H-covered Si(111) with one adatom bound to each topmost Si, etch step (*Si)Si(OH)3 + H2O(g) → *SiH + Si(OH)4(g) (H2O breaking the last Si-Si back bond; once the site has reacted with 2 H2O), periodic slab with a lateral area of 1.15 nm² by HSE06-D3(BJ)//r2SCAN+rVV10 (remark: not checked against measurements) => reactant adsorption energy (negative if bound) -0.47 eV
Ge(001)-(2×1):Cl, reaction P(SiH3)3(g) + Cl* → P(SiH3)2* + SiH3Cl(g) (exchange with a surface group; the two bonds swap partners) at a surface Ge atom, 2.56 nm² slab cell by r2SCAN+rVV10 (remark: not checked against measurements) => adsorption energy before reaction (negative if bound) -0.36 eV, reaction energy with both reactants and products at infinite separation -0.38 eV, energy change from separated reactants to products still adsorbed on the surface -0.46 eV, E_des of the gaseous product 0.09 eV
low-cristobalite SiO2(101) carrying 4.9 single silanol (≡Si–OH) sites per nm², etch step (*O)2ZrF2 + HCl(g) → (*O)ZrClF2···*OH (HCl adding across the Zr-O back bond; once the site has reacted with 1 HF; Zr in place of the reacting Si atom; the site also has a dative bond to *OH), periodic slab with a lateral area of 1.63 nm² by rev-vdW-DF2//r2SCAN+rVV10 (remark: not checked against measurements) => reactant adsorption energy (negative if bound) -0.39 eV, ΔE (separated reactants → product) -0.45 eV, product energy relative to the separated reactants at the best site found -0.59 eV
otherwise hydrogen-covered silicon (001)-(2×1) surface, reaction B2H6(g) → BH3* + BH3(g) (dissociative adsorption; one BH3 stays on the Ga atom) at the two atoms of one dimer (bare Si and bare Ga), 2.36 nm² slab cell by RPBE//r2SCAN+rVV10 (remark: not checked against measurements) => adsorption energy before reaction (negative if bound) 0.12 eV, reaction energy with both reactants and products at infinite separation 0.62 eV
4H-SiC(0001) with single-bilayer steps and hydrogen passivation everywhere but the reaction site, reaction SiH2Cl2(g) → SiHCl2* + H* (dissociative adsorption; SiHCl2 goes to the C atom and H to the Si atom) at an atom of a step's edge and a top atom bonded to it (bare C and bare Si), 2.62 nm² slab cell by r2SCAN+rVV10 (remark: not checked against measurements) => adsorption energy before reaction (negative if bound) -0.66 eV, reaction energy ΔE, separated reactants → product -2.64 eV
monolayer h-BN, reaction Hf(NMe2)4 → Hf(NMe2)3* + NMe2* (dissociative adsorption), periodic cell with a 1.35 nm² cross section by RPBE//r2SCAN+rVV10 (remark: not checked against measurements) => reactant adsorption energy (negative if bound) 0.92 eV, reaction energy (from the separated reactants to the product, at the best site found) 3.08 eV
clean m-WO3(001), ligand transfer O* + SF4 → O-SF3* + F*, which hands F to a top W atom (originally bonded to 5 O), lateral cell area of 1.08 nm² by HSE06-D3(BJ)//r2SCAN+rVV10 (remark: not checked against measurements) => adsorption energy before reaction (negative if bound) -0.67 eV, ΔE_rxn (separated reactants → product) 0.07 eV, lowest reaction energy found among the sites, separated reactants to product -0.02 eV
unpassivated, adsorbate-free Si(001) surface, 2×1, reaction AsH3(g) → AsH2* + H* (dissociative adsorption; AsH2 goes to the Si atom and H to the Ge atom) at the two atoms of one dimer (bare Si and bare Ge), 2.36 nm² slab cell by r2SCAN+rVV10 (remark: not checked against measurements) => adsorption energy before reaction (negative if bound) -1.08 eV, reaction energy ΔE, separated reactants → product -2.09 eV
otherwise H-covered diamond(001)-2×1, reaction C2H4(g) → C2H4* (addition to dangling bonds; one C atom bonds to the bare site) at a bare C atom, neighbouring C atom carrying H, lateral cell area 1.01 nm² by HSE06-D3(BJ)//r2SCAN+rVV10 (remark: not checked against measurements) => adsorption energy before reaction (negative if bound) -0.19 eV, reaction energy ΔE, separated reactants → product -1.19 eV
adsorbate-free rutile-type TiO2(110), etch step COF2(g) → COF (on 1 O) + F (on 1 Ti) (COF2 breaking its C-F bond), lateral cell area of 1.15 nm² by HSE06-D3(BJ)//r2SCAN+rVV10 (remark: not checked against measurements; sensitive to the slab's thickness) => adsorption energy before reaction (negative if bound) -0.66 eV, ΔE_rxn (separated reactants → product) -1.79 eV
fluorinated wurtzite ZnO(10-10) with 11.9 F/nm², ligand transfer F* + CCl4 → Cl* + CFCl3, which hands Cl to a top Zn atom (originally bonded to 4 F and 1 O), lateral cell area of 1.34 nm² by HSE06-D3(BJ)//r2SCAN+rVV10 (remark: not checked against measurements; the surface is metastable, as it has a lower form) => adsorption energy before reaction (negative if bound) -0.47 eV, reaction energy with products still adsorbed, relative to the separated reactants -0.49 eV, net reaction energy including product desorption, relative to the separated reactants, for the lowest-energy surface form found -0.88 eV
hydroxylated α-Al2O3(0001) surface (15.3 bridging OH nm⁻²), reaction O-H* + GaEt3 → O-GaEt2* + C2H6 (first ligand exchange), 1.37 nm² slab cell by rev-vdW-DF2//r2SCAN+rVV10 (remark: not checked against measurements) => adsorption energy before reaction (negative if bound) -1.04 eV, reaction energy with both reactants and products at infinite separation -1.42 eV, reaction energy ΔE, separated reactants → separated products, at the most favorable site found -1.49 eV, energy change from separated reactants to products still adsorbed on the surface -1.71 eV, E_des of the gaseous product 0.29 eV
hydroxylated monoclinic ZrO2(-111) with 4.5 bridging OH/nm², reaction O-H* + Hf(NEtMe)4 → O-Hf(NEtMe)3* + HNEtMe (first ligand exchange), 1.33 nm² slab cell by RPBE//r2SCAN+rVV10 (remark: not checked against measurements) => adsorption energy before reaction (negative if bound) 1.05 eV, reaction energy with both reactants and products at infinite separation 0.04 eV, reaction energy ΔE, separated reactants → separated products, at the most favorable site found -0.65 eV, energy change from separated reactants to products still adsorbed on the surface 0.95 eV, E_des of the gaseous product -0.91 eV
hydroxylated m-HfO2(-111) with 2.3 terminal and 2.3 bridging OH groups per nm², reaction O-H* + AlMe3 → O-AlMe2* + CH4 (first ligand exchange), 1.31 nm² slab cell by HSE06-D3(BJ)//r2SCAN+rVV10 (remark: not checked against measurements) => adsorption energy before reaction (negative if bound) -2.23 eV, reaction energy with both reactants and products at infinite separation -3.22 eV, reaction energy ΔE, separated reactants → separated products, at the most favorable site found -3.39 eV, energy change from separated reactants to products still adsorbed on the surface -3.35 eV, E_des of the gaseous product 0.13 eV
bare Ru(0001), reaction RuCp2 → C10H9Ru* + H* (dissociative adsorption), 1.01 nm² cell by RPBE//r2SCAN+rVV10 (remark: not checked against measurements) => adsorption energy before reaction (negative if bound) 0.64 eV, reaction energy ΔE, separated reactants → product 0.06 eV
non-crystalline InGaZnO4 with 6.9 surface OH per nm², reaction O-TiCl3* + H2O → O-TiCl2(OH)* + HCl (co-reactant's ligand exchange; following O-H* + TiCl4 → O-TiCl3* + HCl; the grafted Ti is bonded to one O and one OH of the surface), 1.16 nm² slab cell by rev-vdW-DF2//r2SCAN+rVV10 (remark: not checked against measurements; one patch of a glass that a learned potential made) => adsorption energy before reaction (negative if bound) -0.70 eV, reaction energy with both reactants and products at infinite separation 0.04 eV, energy change from separated reactants to products still adsorbed on the surface -0.31 eV, E_des of the gaseous product 0.35 eV